{"compound": "rhombohedral Cs3P7", "space_group": "R3", "method": "r2SCAN+rVV10", "E_form [eV/atom]": -0.5}
{"compound": "cubic NaCaGaH6", "space_group": "F-43m", "method": "DFT (r2SCAN)", "E_form [eV/atom]": -0.2}
{"compound": "cubic LaPd3O4", "space_group": "Pm-3n", "method": "DFT (PBE)", "crystallographic density Dx [g/cm3]": 8.20, "energy above the convex hull of competing phases [meV atom⁻¹]": 36, "E_coh per atom [eV/atom]": 4.84, "density of states at the Fermi level [per eV per atom]": 0.42}
{"compound": "U6Co9B4", "space_group": "P6/mmm", "method": "DFT (r2SCAN)", "crystallographic density Dx [g/cm3]": 13.73, "energy above the convex hull of competing phases [meV atom⁻¹]": 58, "E_coh per atom [eV/atom]": 5.49, "density of states at the Fermi level [per eV per atom]": 0.60}
{"compound": "VCl2·2H2O", "space_group": "Cmcm", "method": "r2SCAN+rVV10", "E_form [eV/atom]": -1.3}
{"compound": "tetragonal ordered RaW0.5Mo0.5O3", "space_group": "I4/mmm", "method": "r2SCAN+U", "net magnetization [μ_B/atom]": 0.0}
{"compound": "monoclinic Ni2VSe4", "space_group": "Cm", "method": "DFT (r2SCAN)", "crystallographic density Dx [g/cm3]": 6.43, "energy above the convex hull of competing phases [meV atom⁻¹]": 50, "E_coh per atom [eV/atom]": 3.99, "density of states at the Fermi level [per eV per atom]": 0.50}
{"compound": "cubic TbTmF6", "space_group": "Fm-3m", "method": "DFT (PBE)", "average volume per atom [A^3/atom]": 21}